According to DFT-r2SCAN, BaPtZn (space group P-6m2) has a volume of 26 Å³/atom.
At the DFT (LDA) level, HfZrS2Te2 (space group Cm) (+2% (100) biaxial strain, out-of-plane dimension fixed) shows a calculated band gap of 0.0 eV.
According to DFT-HSE06, wurtzite CdTe (under +1.5% shear between [11-20] and [1-100]) has a mean distance to the nearest neighbour of 2.838 Å, a shortest distance from Cd to its first shell of neighbours of 2.838 Å and a longest distance from Cd to its first shell of neighbours of 2.846 Å.
At the optPBE-vdW level, Cs2Ca2PAs (space group P4mm) shows a volume of 36 Å³/atom.
According to DFT-r2SCAN, BaSrAg2S2Se (space group Cm) (at 2 GPa) has a volume of 26 Å³/atom.
At the OFR2 level, PdNiTe4 (space group P2/m) (+4.5% shear strain between [001] and [010]) shows a density of states within about 0.2 eV of the Fermi level of 0.487 states/eV per atom.
According to DFT-r2SCAN, Ag3TiF7 (space group Cm) (lattice parameters set to Ag3HfF7 values) has a mean distance from the Ti site to its 7 nearest neighbours of 1.958 Å.
According to DFT-r2SCAN, Sc3GeTe2 (space group Immm) (lattice parameters set to Sc3SiTe2 values) has a lowest optical phonon at the zone centre (negative if imaginary) of 77.47 cm⁻¹.
According to DFT-HSE06, Hg2Zn3S5 (space group R3m) (+2% [11-20] uniaxial strain) has a mean transverse strain of -0.635 %.
According to DFT-r2SCAN, Nb6As5P (space group P-62m) has a formation energy of -0.8 eV/atom.
According to rev-vdW-DF2, CaAu2Te2 (space group P-3m1) has a calculated band gap of 0.0 eV.
At the rVV10 level, YAlI4 (space group C2/m) shows a volume of 40 Å³/atom.